DFT results

compound  system  method  remark  result
reaction CCHCHCHCC* → CCHCHCHC* + C* on Al3Sc(111)  -  non-spin-polarized r2SCAN+rVV10//rev-vdW-DF2 in VASP  the same calculation in rev-vdW-DF2 missed its lab check; these minima needn't be the lowest  forward activation energy from the local minimum immediately preceding the transition state 0.680 eV; reverse barrier from the local minimum just after the transition state 0.369 eV
wurtzite Al0.75Sc0.25N with Ga on 16.7% of the cation sites  (0001) film at 0% biaxial strain, one quasi-random Al28Sc12Ga8N48 cell, uniform polarization reversal through the layered hexagonal structure  r²SCAN  -  switched charge density along c divided by two (Ps) 119.3 μC cm⁻²
Ru(EtCp)2 adsorbed on bare NiAl(110)  coverage 1.08 per nm², intact  r2SCAN+rVV10  -  E_def,surf 0.00 eV; deformation energy of the adsorbate 0.03 eV; interaction energy of the deformed adsorbate and surface -0.90 eV; E_ads,nl (nonlocal dispersion part of the adsorption energy) -0.68 eV
gaseous SiF3⁻  singlet, anion of: silicon trifluoride  ωB97X-D3(BJ)  -  ZPVE 0.190 eV
amorphous InZnO_x (In/Zn = 1/1)  O atom (of a hydroxyl; neighbours Zn at 2.02 Å (which has 4 O), In at 2.21 Å (6 O), Zn at 2.27 Å (5 O); H at 0.990 Å; 0.99 Å from the defect) at interstitial H (charge +1; as a hydroxyl; nearest metals Zn at 2.4 Å, In at 2.5 Å, Zn at 2.6 Å, In at 2.6 Å and In at 2.7 Å), broadened by 1 eV, energy scale aligned to the experimental peak of ZnO  r2SCAN with half a core hole  such values missed their lab check; a learned potential made the glass  O K-edge onset energy (σ = 0.25 Mb) 533.11 eV; absorption-weighted mean photon energy ⟨E⟩ at the O K edge from 528 to 548 eV 539.89 eV; position of the 1st of 3 absorption peaks at the O K edge 535.2 eV; energy position of oxygen K-edge XANES peak 2 of 3 538.6 eV; O K-edge XANES peak position (peak 3 of 3) 540.8 eV
Ru(cyclo[CH2CHCHCHCHCH]) adsorbed on Ru(0001) precovered with 9.8 O per nm²  surface cell area 1.02 nm²  r2SCAN+rVV10//rev-vdW-DF2  the same calculation in rev-vdW-DF2 missed its lab check on clean surfaces  E_form (ref. Ru(s), CH4(g), H2(g)) 6.77 eV
Si(100)-(2×1), with one OH and one H on each dimer, and every OH on the same side of the row  MoO2Cl2 adsorbed on a full inhibitor layer of (dimethylamino)trimethylsilane (bound by SiMe3(NMe2) + H* → SiC3H9* + C2H7N; 3.4 per nm²), 1.18 nm² cell  HSE06-D3(BJ)//r2SCAN+rVV10  not checked against measurements  adsorption energy for molecular (undissociated) adsorption, negative if favorable -0.41 eV
single aluminum adatom on aluminum (111) with indium on a quarter of the top-layer lattice sites  -  RPBE  the same calculation in r2SCAN+rVV10 missed its lab check on metal adatoms; the added element's arrangement is assumed  E_ads (vs. isolated atom, negative = bound) -2.628 eV
elementary step SiH3Cl* → SiH3* + Cl* on the Si-terminated (111) surface of CoSi2 at a preadsorbed Si coverage of 16.1 nm⁻²  surface cell area 1.12 nm²  optB88-vdW//rev-vdW-DF2  the same calculation in rev-vdW-DF2 missed its lab check on clean surfaces' barriers  forward activation barrier from the adsorbed reactant 0.85 eV; reverse Ea relative to isolated adsorbed products 1.80 eV; energy of the activated complex relative to the reactant in the gas phase 0.52 eV; transition-state energy relative to that on the clean surface, both referenced to the gas phase 0.05 eV
adsorbed AlHF2 on Al/Co-terminated CoAl(110)  -  detailed balance with unit sticking on RPBE//rev-vdW-DF2  the same calculation in rev-vdW-DF2 missed its lab check on binding energies  log10 k_des (s⁻¹) at 200 °C -4.5; log10 k_des (s⁻¹) at 300 °C -0.8; log10 k_des (s⁻¹) at 400 °C 1.8
In-Ga-Zn oxide (amorphous, 3:1:2 metal atomic ratio)  In atom (neighbours O at 2.00, 2.08, 2.23, 2.24 and 2.25 Å; nearest metal Zn at 3.13 Å; 2.74 Å from the defect) at interstitial H (charge 0; as H on metal; nearest metals Zn at 1.7 Å, Zn at 1.9 Å, In at 2.7 Å, Ga at 3.1 Å and In at 3.3 Å)  r²SCAN  a learned potential made the glass; the structure isn't a minimum in HSE06; this method's Ga and In couplings were 30 to 70% too small in two measured radicals; the isotropic part lacks core polarization; this form is never the stable one in HSE06  isotropic hyperfine constant A_iso of ¹¹⁵In -42.7 MHz; principal hyperfine parameter Aii of ¹¹⁵In (smallest in magnitude) -41.4 MHz; ¹¹⁵In hyperfine coupling tensor principal component (intermediate in magnitude) -42.3 MHz; largest-magnitude eigenvalue of the In-115 hyperfine matrix -44.5 MHz
an intermediate of the gas-phase ligand exchange MoO2Cl2 + AlI3 → MoO2ClI + AlClI2  singlet, with both the old and the new bonds  ωB97M-V//ωB97X-D3(BJ)  not checked against measurements  relative enthalpy ΔH at 298 K (isolated reactants taken as zero) -48.5 kJ/mol
F2/α-cristobalite SiO2(101), surface groups: 2.4 OSiMe3 nm⁻² + 2.4 OH nm⁻²  molecular adsorption, coverage 0.61 nm⁻²  HSE06-D3//r2SCAN+rVV10  not checked against measurements; one of several forms of this termination; at best metastable, as a reacted form is lower in r2SCAN+rVV10  E_ads (negative for stable adsorption) -0.05 eV
clean Cu(111)  reaction Hf(OtBu)4 → Hf(OtBu)3* + OtBu* (Hf(OtBu)4 = tetrakis(tert-butoxo)hafnium) at a full inhibitor layer of ethanol (bound by EtOH → C2H5O* + ½ H2; 4.7 per nm²), less one molecule per cell,, 1.48 nm² supercell, gas pressure 10 Pa  transition-state theory on rev-vdW-DF2//r2SCAN+rVV10  not checked against measurements; a product has no bond to the surface, and might desorb; includes a rearrangement of the surface; the inhibitors move aside, over an unknown barrier; with estimated vibrations  lg(r_net / s⁻¹) per site, competing pathways excluded, T = 150 °C -14.4; lg(r_net / s⁻¹) per site, competing pathways excluded, T = 250 °C -12.5; lg(r_net / s⁻¹) per site, competing pathways excluded, T = 350 °C -11.2
isolated neutral Be–Zn diatomic system  lowest electronic state located, positive if the negative end points away from Zn  scalar-relativistic r2SCAN  -  dipole moment at a separation of 0.8 Å -0.66 D; dipole moment at a separation of 0.9 Å -0.45 D; dipole moment at a separation of 1 Å -0.38 D; dipole moment at a separation of 1.1 Å 0.68 D; dipole moment at a separation of 1.2 Å 0.78 D; dipole moment at a separation of 1.3 Å 0.84 D
gas-phase reaction MoH2Cp2 + Si(OSiH3)3 → MoHCp2 + SiH(OSiH3)3  second reactant: a molecular model of an E′ centre, which is a threefold Si with an unpaired electron; surface modeled: silica  collision theory for hard spheres 5 Å across  not checked against measurements; no saddle was found, and the real rate may be far lower  log10 rate constant (upper bound, cm3 molecule-1 s-1, 100 °C, high-P limit) -9.6; log10 rate constant (upper bound, cm3 molecule-1 s-1, 200 °C, high-P limit) -9.6; log10 rate constant (upper bound, cm3 molecule-1 s-1, 300 °C, high-P limit) -9.6; log10 rate constant (upper bound, cm3 molecule-1 s-1, 400 °C, high-P limit) -9.5